Within HSE, V_F⁰ (6-fold site) in rubidium copper trifluoride in #127 (30 atoms per supercell) is found to have a density of states within about 0.4 eV of the Fermi level of 0.229 states/eV per atom.
The (100) face of BaIrPtGa2 in #129 (slab thickness = 10.9 Å) was studied in GGA-PBEsol, where its density of states within about 0.2 eV of the Fermi level equals 0.504 states/eV per atom.
Mn4AlSnC2 in P-6m2 was studied in HSE (remark: not the ground state), where its magnetic moment equals 1.35 μB per atom.
The (110) face of AuAlS2 in #13 (slab thickness = 15.7 Å) was studied in r²SCAN, where its calculated band gap equals 1.36 eV.
Within HSE, La8Sb3As2S3 in #12 is found to have a volume of 30.0 Å³ per atom.
LiLa2O3H in Immm was studied in r²SCAN, where its volume equals 12.4 Å³ per atom.
The (110) face of MnRuNiAl in #216 (slab thickness = 8.2 Å) was studied in LDA, where its work function equals 4.72 eV.
Within HSE12+SOC, TiNbSe in #129 is found to have a density of states within about 0.2 eV of the Fermi level of 0.382 states/eV per atom.
The (11-20) surface of SrAuBi in P63mc (4.8 Å film) was studied in GGA-PBEsol, where its electron affinity equals 3.21 eV.
In_Ag in AgGa2Se4 in #111 (1 in every 4 substituted) was studied in HSE (remark: doubtful: it includes the strain energy of another functional's geometry), where its substitution energy equals -2.26 eV.
Sn_Ge in MnGaGe in #129 (1 in every 8 substituted) was studied in r²SCAN, where its lattice constant a equals 4.075 Å, its lattice constant c equals 5.931 Å, its mean distance from the doped site to its 9 nearest neighbours equals 2.805 Å and its change in volume per atom equals 2.551 %.
Within GGA-PBEsol, a neutral H interstitial in CaF2 in Pnma (24-atom cell, Ca-rich) is found to have a formation energy of 3.18 eV.
The (100) face of RuRh2Pt in #139 (slab thickness = 5.7 Å) was studied in PET-OMat-S (machine-learned potential), where its surface energy equals 2.51 J/m².
The (100) face of MgZr3N4 in #139 (slab thickness = 6.8 Å) was studied in HSE (remark: doubtful: it includes the strain energy of another functional's geometry), where its surface energy equals 1.43 J/m².
Zn_Ni in ScNi4Au in #216 (Zn doping level: 25%) was studied in r²SCAN, where its density of states within about 0.4 eV of the Fermi level equals 0.575 states/eV per atom.
Within HISS, a (001) surface slab of Ca3InGa (t_film ≈ 8 Å, surface ∥ parent {110}_tet, Ba replacing the outermost Ca) is found to have a density of states within about 0.2 eV of the Fermi level of 0.673 states/eV per atom.